DFT-PBE gives Ir₂Co₃AgAl₆ (#164) an average volume per atom of 13.2 Å^3/atom.
PET-OMat-S (machine-learned potential) predicts that La2NiIn5Ga5 (I-4m2) has a formation energy of -0.30 eV atom⁻¹.
DFT-r2SCAN predicts that HgZnS₂ (#186) (uniaxial strain ε = +1.5% along [1-100]) has a harmonic mean of the directional hole effective masses of 0.281 mₑ, a strain energy Es of 0.947 meV/atom and an axial stress under uniaxial loading (tensile positive) of 0.917 GPa.
PW91 gives ScInAl₄N₆ (#8) (remark: doubtful: it includes the strain energy of another functional's geometry) a formation energy of -1.24 eV atom⁻¹.
DFT-PBEsol gives rock salt TiC (under biaxial strain of -0.75% in the (001) plane) a density of states within about 0.2 eV of the Fermi energy of 0.149 states/eV per atom, a strain energy Es of 2.202 meV/atom and a half-trace of the in-plane stress tensor (compression negative) of -4.785 GPa.
DFT-PBEsol gives HfTi₃O₈ (#10) (under biaxial strain of -1% in the (001) plane) a harmonic mean of the directional hole effective masses of 2.542 mₑ, a strain energy Es of 2.240 meV/atom and a half-trace of the in-plane stress tensor (compression negative) of -3.096 GPa.
MS2 gives GeTeO₄ (#65) (10 GPa) an effective mass of electrons of 0.79 mₑ.
DFT-PBE predicts that antiperovskite Mn₃GaC (#221) has a lattice parameter a of 3.806 Å, a density ρ of 7.425 g cm⁻³ and an avg. NN distance rNN of 2.061 Å. Measurements on it find a = 3.884 Å (cubic antiperovskite).